DFT results

DFT-r2SCAN gives scheelite-type HfSiO4 (space group I4_1/a, no. 88) (absolute temperature 600 K) a frequency below which heat is carried in 100 nm grains (50%) of 100 cm-1 and a frequency below which heat is carried in 100 nm grains (90%) of 474 cm-1.

DFT-r2SCAN predicts that tugtupite (Na4BeAlSi4O12Cl) (absolute temperature 300 K) has a frequency below which heat is carried in 100 nm grains (50%) of 71 cm-1 and a frequency below which heat is carried in 100 nm grains (90%) of 401 cm-1.

r2SCAN+U predicts that MgMnO3 (space group R-3) (at 600 K) has a frequency below which heat is carried in 100 nm grains (50%) of 143 cm-1 and a frequency below which heat is carried in 100 nm grains (90%) of 334 cm-1.

r2SCAN+rVV10 predicts that K2AgP (space group Cmcm, no. 63) (absolute temperature 300 K) has a frequency below which heat is carried in 100 nm grains (50%) of 52 cm-1 and a frequency below which heat is carried in 100 nm grains (90%) of 119 cm-1.

r2SCAN+rVV10 gives RbInS2 (space group I4/mcm, no. 140) (absolute temperature 300 K) a frequency below which heat is carried in 100 nm grains (50%) of 53 cm-1 and a frequency below which heat is carried in 100 nm grains (90%) of 140 cm-1.

r2SCAN+U gives NiV2O6 (space group C2/m, no. 12) (absolute temperature 600 K) a frequency below which heat is carried in 100 nm grains (50%) of 116 cm-1 and a frequency below which heat is carried in 100 nm grains (90%) of 750 cm-1.

DFT-r2SCAN gives FeTh2S5 (space group C2/c, no. 15) (absolute temperature 600 K) a frequency below which heat is carried in 100 nm grains (50%) of 42 cm-1 and a frequency below which heat is carried in 100 nm grains (90%) of 130 cm-1.

DFT-r2SCAN gives Y2HfO5 (space group Pnma) (at 300 K) a frequency below which heat is carried in 100 nm grains (50%) of 80 cm-1 and a frequency below which heat is carried in 100 nm grains (90%) of 202 cm-1.

r2SCAN+U+rVV10 predicts that CdCl2-type NiI2 (absolute temperature 600 K) has a frequency below which heat is carried in 100 nm grains (50%) of 57 cm-1 and a frequency below which heat is carried in 100 nm grains (90%) of 94 cm-1.

r2SCAN+rVV10 predicts that BaSnS3 (space group Pnma, no. 62) (absolute temperature 300 K) has a frequency below which heat is carried in 100 nm grains (50%) of 53 cm-1 and a frequency below which heat is carried in 100 nm grains (90%) of 120 cm-1.

DFT-r2SCAN gives BaIn2O4 (space group P2_1/m, no. 11) (absolute temperature 300 K) a frequency below which heat is carried in 100 nm grains (50%) of 77 cm-1 and a frequency below which heat is carried in 100 nm grains (90%) of 210 cm-1.

r2SCAN+rVV10 predicts that Sr2SnSbAs (space group P2_1/m, no. 11) (absolute temperature 300 K) has a frequency below which heat is carried in 100 nm grains (50%) of 42 cm-1 and a frequency below which heat is carried in 100 nm grains (90%) of 89 cm-1.

DFT-r2SCAN predicts that Ca3C3Se (space group P-6m2, no. 187) (absolute temperature 300 K) has a frequency below which heat is carried in 100 nm grains (50%) of 93 cm-1 and a frequency below which heat is carried in 100 nm grains (90%) of 252 cm-1.

DFT-r2SCAN predicts that SrRuN3 (space group P2/m, no. 10) (absolute temperature 300 K) has a frequency below which heat is carried in 100 nm grains (50%) of 66 cm-1 and a frequency below which heat is carried in 100 nm grains (90%) of 219 cm-1.

DFT-r2SCAN gives CaP2N4 (space group Cc) (at 300 K) a frequency below which heat is carried in 100 nm grains (50%) of 123 cm-1 and a frequency below which heat is carried in 100 nm grains (90%) of 477 cm-1.

DFT-r2SCAN predicts that ZrSnO4 (space group I-4m2, no. 119) (absolute temperature 300 K) has a frequency below which heat is carried in 100 nm grains (50%) of 109 cm-1 and a frequency below which heat is carried in 100 nm grains (90%) of 281 cm-1.

r2SCAN+rVV10 predicts that BaGa2Te4 (space group P4/nbm) (at 600 K) has a frequency below which heat is carried in 100 nm grains (50%) of 32 cm-1 and a frequency below which heat is carried in 100 nm grains (90%) of 97 cm-1.

DFT-r2SCAN gives AuAlCr4S8 (space group F-43m, no. 216) (absolute temperature 300 K) a frequency below which heat is carried in 100 nm grains (50%) of 118 cm-1 and a frequency below which heat is carried in 100 nm grains (90%) of 232 cm-1.

DFT-r2SCAN predicts that CaMg4S5 (space group C2/m, no. 12) (absolute temperature 300 K) has a frequency below which heat is carried in 100 nm grains (50%) of 126 cm-1 and a frequency below which heat is carried in 100 nm grains (90%) of 253 cm-1.

DFT-r2SCAN predicts that NaLuSiO4 (space group Pnma) (at 600 K) has a frequency below which heat is carried in 100 nm grains (50%) of 72 cm-1 and a frequency below which heat is carried in 100 nm grains (90%) of 234 cm-1.

r2SCAN+U gives CoF2 (space group P42/mnm) (at 300 K) a frequency below which heat is carried in 100 nm grains (50%) of 107 cm-1 and a frequency below which heat is carried in 100 nm grains (90%) of 231 cm-1.

DFT-r2SCAN gives Zr2Pt2GaSb (space group I-42d) (at 600 K) a frequency below which heat is carried in 100 nm grains (50%) of 71 cm-1 and a frequency below which heat is carried in 100 nm grains (90%) of 138 cm-1.

r2SCAN+rVV10 gives BaGd2Se4 (space group Pnma, no. 62) (absolute temperature 600 K) a frequency below which heat is carried in 100 nm grains (50%) of 44 cm-1 and a frequency below which heat is carried in 100 nm grains (90%) of 102 cm-1.

r2SCAN+U+rVV10 gives MnPdO4 (space group C2/m, no. 12) (absolute temperature 300 K) a frequency below which heat is carried in 100 nm grains (50%) of 163 cm-1 and a frequency below which heat is carried in 100 nm grains (90%) of 313 cm-1.

r2SCAN+rVV10 predicts that ordered Mg0.5Cd0.5GeAs2 (space group I-4, no. 82) (absolute temperature 300 K) has a frequency below which heat is carried in 100 nm grains (50%) of 54 cm-1 and a frequency below which heat is carried in 100 nm grains (90%) of 135 cm-1.

DFT-r2SCAN predicts that Ag3Sn2Ge3P6 (space group I-43m, no. 217) (absolute temperature 300 K) has a frequency below which heat is carried in 100 nm grains (50%) of 38 cm-1 and a frequency below which heat is carried in 100 nm grains (90%) of 310 cm-1.

DFT-r2SCAN gives Ho2O2Se (space group P-3m1) (at 600 K) a frequency below which heat is carried in 100 nm grains (50%) of 92 cm-1 and a frequency below which heat is carried in 100 nm grains (90%) of 153 cm-1.

r2SCAN+rVV10 predicts that RbMgAuSe2 (space group Cmme, no. 67) (absolute temperature 300 K) has a frequency below which heat is carried in 100 nm grains (50%) of 52 cm-1 and a frequency below which heat is carried in 100 nm grains (90%) of 286 cm-1.

r2SCAN+U predicts that Cr2VMoO6 (space group R3, no. 146) (absolute temperature 600 K) has a frequency below which heat is carried in 100 nm grains (50%) of 112 cm-1 and a frequency below which heat is carried in 100 nm grains (90%) of 270 cm-1.

r2SCAN+U gives NiPdF6 (space group R-3) (at 300 K) a frequency below which heat is carried in 100 nm grains (50%) of 83 cm-1 and a frequency below which heat is carried in 100 nm grains (90%) of 182 cm-1.

r2SCAN+U predicts that La2CoMnO6 (space group P2_1/c, no. 14) (absolute temperature 600 K) has a frequency below which heat is carried in 100 nm grains (50%) of 63 cm-1 and a frequency below which heat is carried in 100 nm grains (90%) of 313 cm-1.

r2SCAN+rVV10 predicts that TlDyS2 (space group R-3m) (at 300 K) has a frequency below which heat is carried in 100 nm grains (50%) of 82 cm-1 and a frequency below which heat is carried in 100 nm grains (90%) of 189 cm-1.